DFT results

1. Ga2Al2Sb3P (P3m1): LAK (remark: doubtful: it includes the strain energy of another functional's geometry) mixing energy relative to GaAlP2 and GaAlSb2 in the P3m1 structure 67.19 meV/atom